Simulation summary

HSE06 on r2SCAN geometries run on an extra Y atom in hydrogenated amorphous silicon carbide (SiC:H) with 42% H, charge +1, mean over cells (remark: not checked against measurements; the glass is a bond-switching model; a lower path may be missing) finished: energy barrier to migrate 10 Å from the most stable site = 3.12 eV
PBEsol on r2SCAN geometries run on interstitial Mo in amorphous SrTiO₃, charge +4, mean over cells (remark: not checked against measurements; a learned potential made the glass; a saddle is unconfirmed; a lower path may be missing) finished: energy barrier to migrate 10 Å from the most stable site = 4.83 eV
r2SCAN meta-GGA run on interstitial Ca in amorphous La₂O₃, charge +2, mean over cells (remark: not checked against measurements; a learned potential made the glass; a lower path may be missing) finished: energy barrier to migrate 10 Å from the most stable site = 4.51 eV
DD-PBE0 on r2SCAN geometries run on interstitial Ni in amorphous In₂O₃, charge +3, mean over cells (remark: not checked against measurements; a learned potential made the glass; a lower path may be missing) finished: energy barrier to migrate 10 Å from the most stable site = 2.86 eV
DD-PBE0 on r2SCAN geometries run on interstitial Co in amorphous SrTiO₃, charge +2, mean over cells (remark: not checked against measurements; a learned potential made the glass) finished: energy barrier to migrate 10 Å from the most stable site = 2.19 eV
r2SCAN+rVV10 on r2SCAN geometries run on interstitial Cr in amorphous Si₃N₄, charge 0, mean over cells (remark: not checked against measurements; a learned potential made the glass; the guest binds to a flaw of the glass in some cells; the glass settles at the lowest site, which raises the barrier; a lower path may be missing) finished: energy barrier to migrate 10 Å from the most stable site = 3.90 eV
DD-PBE0 on r2SCAN geometries run on an extra Pt atom in organosilicate glass (SiCOH) with CH2 as a quarter of its bridges, charge 0, mean over cells (remark: not checked against measurements; the glass is a bond-switching model; a lower path may be missing) finished: energy barrier to migrate 10 Å from the most stable site = 2.02 eV
r2SCAN meta-GGA run on titanium interstitial in hydrogenated SiCN glass, 21 at.% hydrogen, charge 0, mean over cells (remark: not checked against measurements; the glass is a bond-switching model; a saddle is unconfirmed; the guest binds to a flaw of the glass in some cells; a lower path may be missing) finished: energy barrier to migrate 10 Å from the most stable site = 4.24 eV